First-principles data

Within HSE06 hybrid DFT, PdSi$_2$ (space group I4/mmm) (remark: doubtful: it includes the strain energy of another functional's geometry) is found to have a heat of formation of 0.0 eV per atom.
Within r2SCAN meta-GGA, full-Heusler YPd$_2$Sb is found to have a heat of formation of -0.9 eV per atom.
Within rMS-RPBEl, WCoCu$_4$ (space group F$\bar{4}$3m) (remark: doubtful: it includes the strain energy of another functional's geometry) is found to have a heat of formation of 0.3 eV per atom.
Within HSE06 hybrid DFT, Nb$_2$Sn$_3$Pb (space group Fdd2) is found to have a heat of formation of -0.1 eV per atom.
Within RPA@r2SCAN, dititanium carbide (space group P$\bar{3}$m1) is found to have a heat of formation of -0.6 eV per atom.
Within HSE06 hybrid DFT, Fe$_3$Pd$_4$ (space group R3) (remark: doubtful: it includes the strain energy of another functional's geometry) is found to have a heat of formation of -0.3 eV per atom.
HfNb$_4$ (space group C2/m) was studied in HSE06 hybrid DFT, where its heat of formation equals 0.1 eV per atom.
Within r2SCAN meta-GGA, InBiSSe$_2$ (space group P3m1) (remark: doubtful: it includes the strain energy of another functional's geometry) is found to have a heat of formation of -0.6 eV per atom.
Within DFT-LDA, AgIn$_5$ (space group I4/mcm) (remark: doubtful: it includes the strain energy of another functional's geometry) is found to have a heat of formation of 0.0 eV per atom.
Within r2SCAN meta-GGA, ZrWV2C4 (space group C2/m) is found to have a heat of formation of -0.5 eV per atom.
Within DFT-LDA, Ru4IrNiAl6 (space group P4mm) (remark: doubtful: it includes the strain energy of another functional's geometry) is found to have a heat of formation of -0.7 eV per atom.
Within BEEF-vdW, Al$_6$Se$_3$S$_2$ (space group R$\bar{3}$m) (remark: doubtful: it includes the strain energy of another functional's geometry) is found to have a heat of formation of -0.4 eV per atom.
Pb2ZrSnO6 (space group P4/mmm) was studied in r2SCAN meta-GGA, where its heat of formation equals -2.2 eV per atom.
Within PET-OMat-S (machine-learned potential), chromium titanium aluminum carbide (space group P6$_3$/mmc) is found to have a heat of formation of -0.4 eV per atom.
Within DFT (PBEsol), LiAl$_2$B$_6$ (space group P6/mmm) is found to have a heat of formation of -0.2 eV per atom.
Within vdW-DF-cx, LaAg$_3$Al$_2$ (space group P6/mmm) is found to have a heat of formation of -0.3 eV per atom.
Within HSE06 hybrid DFT, LiNi$_2$ (space group Imma) is found to have a heat of formation of 0.0 eV per atom.
Within DFT-LDA, SrRh$_2$Ga$_2$ (space group Fddd) (remark: doubtful: it includes the strain energy of another functional's geometry) is found to have a heat of formation of -0.7 eV per atom.
Within r2SCAN+D3(BJ), N$_2$SeS$_2$O$_2$ (space group C2/c) (remark: doubtful) is found to have a heat of formation of -0.2 eV per atom.
Within TPSS, Na$_2$AgTlF$_6$ (space group R3) (remark: doubtful: it includes the strain energy of another functional's geometry) is found to have a heat of formation of -2.0 eV per atom.
Within rev-vdW-DF2, vanadium oxydibromide (space group Immm) (ferromagnetic) is found to have a heat of formation of -1.6 eV per atom.
Within r2SCAN meta-GGA, CoNiAg2Al6 (space group Amm2) is found to have a heat of formation of -0.1 eV per atom.
TaSnSe$_4$ (space group P$\bar{3}$m1) was studied in r2SCAN+D3(BJ), where its heat of formation equals -0.6 eV per atom.
TiNi$_5$ (space group Cmmm) was studied in optB86b-vdW (remark: doubtful: it includes the strain energy of another functional's geometry), where its heat of formation equals -0.3 eV per atom.
YFe2Al2 (space group I4/mmm) was studied in mBEEF, where its heat of formation equals -0.2 eV per atom.
Within DFT (PBEsol), Ni2CoSn (space group F-43m) is found to have a heat of formation of 0.0 eV per atom.
Cs$_2$AgAuS$_2$ (space group Ama2) was studied in DFT (PBEsol), where its heat of formation equals -0.7 eV per atom.
Within r2SCAN+rVV10, Zr$_3$VS$_2$Se$_6$ (space group P3m1) (remark: doubtful: it includes the strain energy of another functional's geometry) is found to have a heat of formation of -1.4 eV per atom.
CdNi$_3$O$_4$ (space group Pm$\bar{3}$n) was studied in DFT (PBEsol), where its heat of formation equals -0.9 eV per atom.
Within OFR2, K$_2$AgRhCl$_6$ (space group Fm$\bar{3}$m) is found to have a heat of formation of -1.3 eV per atom.
Within r2SCAN meta-GGA, Al$_3$NiCu$_2$ (space group P4mm) is found to have a heat of formation of -0.3 eV per atom.
B$_2$Al$_2$P$_3$Sb (space group Cm) was studied in WC (remark: doubtful: it includes the strain energy of another functional's geometry), where its heat of formation equals -0.2 eV per atom.